| crystal | symmetry | functional | result |
|---|---|---|---|
| Ba<sub>2</sub>GaSnSe<sub>5</sub> | Cmc2<sub>1</sub> | r²SCAN+rVV10 | mean Bader basin volume (Ba) 26.7 Å³; mean Bader basin volume (Ga) 15.1 Å³; mean Bader basin volume (Sn) 20.3 Å³; mean Bader basin volume (Se) 34.0 Å³ |
| Sr<sub>2</sub>Au<sub>5</sub>Si<sub>3</sub> | Ibam | DFT-r2SCAN | mean Bader basin volume (Sr) 18.1 Å³; mean Bader basin volume (Au) 24.7 Å³; mean Bader basin volume (Si) 15.7 Å³ |
| La<sub>7</sub>Ta<sub>3</sub>W<sub>4</sub>O<sub>30</sub> | P-1 | DFT-r2SCAN | mean Bader basin volume (La) 17.5 Å³; mean Bader basin volume (Ta) 9.3 Å³; mean Bader basin volume (W) 9.0 Å³; mean Bader basin volume (O) 13.2 Å³ |
| YMnGaO5 | Pbam | r²SCAN+U | mean Bader basin volume (Y) 12.0 Å³; mean Bader basin volume (Mn) 6.5 Å³; mean Bader basin volume (Ga) 8.0 Å³; mean Bader basin volume (O) 12.1 Å³ |
| C<sub>5</sub>H<sub>6</sub>MnN<sub>8</sub> | Fdd2 | r²SCAN+rVV10 | mean Bader basin volume (Mn) 10.0 Å³; mean Bader basin volume (C) 9.5 Å³; mean Bader basin volume (N) 14.3 Å³; mean Bader basin volume (H) 6.0 Å³ |
| C<sub>15</sub>H<sub>13</sub>Cl<sub>3</sub>LuN<sub>3</sub>O | P-1 | r²SCAN+rVV10 | mean Bader basin volume (N) 13.9 Å³; mean Bader basin volume (H) 5.3 Å³; mean Bader basin volume (Lu) 12.7 Å³; mean Bader basin volume (C) 10.1 Å³; mean Bader basin volume (O) 15.2 Å³; mean Bader basin volume (Cl) 33.7 Å³ |
| IrZn2Si | P63/mmc | DFT-r2SCAN | mean Bader basin volume (Ir) 23.1 Å³; mean Bader basin volume (Zn) 12.3 Å³; mean Bader basin volume (Si) 11.1 Å³ |
| In2 K1 Pb2 Rb1 | P4mm | DFT-r2SCAN | mean Bader basin volume (Rb) 32.7 Å³; mean Bader basin volume (K) 25.8 Å³; mean Bader basin volume (In) 30.1 Å³; mean Bader basin volume (Pb) 49.9 Å³ |